First-principles data

Calculations on TiMoN2 (Pmm2) (on the lattice of CrMoN2) with DFT (PBE) yield an average DOS within approximately ±0.2 eV of the Fermi level of 0.070 states/eV per atom.

With DFT (PBEsol), we obtain for GePdTi (P4/nmm) an average DOS within approximately ±0.2 eV of the Fermi level of 0.793 states/eV per atom.

Calculations on Bi2CoGeO6 (R3) with DFT (PBE) yield an average DOS within approximately ±0.2 eV of the Fermi level of 0.590 states/eV per atom, a spin polarization around the Fermi energy of -100 % and a max. atomic spin moment m_s of 2.486 μ_B.

With r2SCAN meta-GGA, we obtain for IP2S4Sc (P4/mmm) an average DOS within approximately ±0.2 eV of the Fermi level of 0.267 states/eV per atom.

With r²SCAN+rVV10, we obtain for NbMoS2Se2 (P3m1) (-3.6% biaxial strain in the (0001) plane) an average DOS within approximately ±0.2 eV of the Fermi level of 0.437 states/eV per atom.

Calculations on CoCu3 (R-3m) with DFT (PBE) yield an average DOS within approximately ±0.2 eV of the Fermi level of 0.666 states/eV per atom, a mean Fermi speed of 4.344 10⁵ m/s, a spin polarization around the Fermi energy of -52.82 % and a max. atomic spin moment m_s of 1.683 μ_B.

Calculations on O4TiV (Cmmm) (+0.5% uniaxial strain along [001]) with DFT (PBE) yield an average DOS within approximately ±0.2 eV of the Fermi level of 0.482 states/eV per atom, a spin polarization around the Fermi energy of 99.92 % and a max. atomic spin moment m_s of 1.088 μ_B.

With WC, we obtain for PdCuIn4 (I422) (remark: doubtful: the k-mesh, or the interpolation on it, may be too coarse) an average DOS within approximately ±0.2 eV of the Fermi level of 0.388 states/eV per atom.

Calculations on B2Ru (Pmmn) (-2.4% uniaxial strain along [100], other dimensions held) with DFT-LDA yield an average DOS within approximately ±0.2 eV of the Fermi level of 0.200 states/eV per atom.

With DFT (PBE), we obtain for ordered Zr0.75Ti0.25N (P4/mmm) (+1.5% biaxial strain in the (001) plane, other dimensions held) an average DOS within approximately ±0.2 eV of the Fermi level of 0.393 states/eV per atom, a ΔE vs. the undeformed cell of 9.755 meV/atom and a mean biaxial stress (tension positive) of 8.523 GPa.

With rSCAN, we obtain for AsCdClHg (R3m) (at 1 GPa) an average DOS within approximately ±0.2 eV of the Fermi level of 0.126 states/eV per atom.

Calculations on HfSi (Cmmm) with SCAN yield an average DOS within approximately ±0.2 eV of the Fermi level of 0.397 states/eV per atom.